| crystal | space group | theory | C44 [GPa] | νH | polycrystalline longitudinal sound velocity [km/s] | S-wave velocity of the polycrystalline material [km/s] | θD from elastic constants [K] |
|---|---|---|---|---|---|---|---|
| rhombohedral Ga₃ScO₆ | R3̄ | MACE-MPA-0 (machine-learned potential) | 82.30 | 0.362 | 6.705 | 3.121 | 472.6 |